Calculated properties

[r2SCAN] KCrO3Cl in P21/c: phonon free energy Fph(50 K) = 59 meV/atom, phonon free energy Fph(100 K) = 55 meV/atom, phonon free energy Fph(200 K) = 36 meV/atom, phonon free energy Fph(298 K) = 9 meV/atom, phonon free energy Fph(600 K) = -110 meV/atom, phonon free energy Fph(1000 K) = -324 meV/atom
[r2SCAN] BaGe₂O₂N₂ in Pbcn (remark: has imaginary modes): phonon ω_min (imaginary modes negative) = -25 cm⁻¹, frequency of the highest phonon mode = 871 cm⁻¹
[r2SCAN] La2Pd2O5 in P42/m: phonon free energy Fph(50 K) = 56 meV/atom, phonon free energy Fph(100 K) = 54 meV/atom, phonon free energy Fph(200 K) = 43 meV/atom, phonon free energy Fph(298 K) = 24 meV/atom, phonon free energy Fph(600 K) = -73 meV/atom, phonon free energy Fph(1000 K) = -258 meV/atom
[HSE06] Ca₂VO₃ in P3̄m1: high-frequency dielectric constant ε∞ = 4.03, index of refraction (n) = 2.01, birefringence Δn = 0.030, below-gap reflectance = 0.112, electronic polarizability = 8.85 Å³ per formula unit